Simulation summary

| Compound | Space group | Method | Remark | Mixing energy relative to Al4C3 and Ga4C3 in the R-3m structure [meV atom⁻¹] |
|---|---|---|---|---|
| AlGa7C6 | #6 | r²SCAN0 | doubtful: it includes the strain energy of another functional's geometry | 5.434 |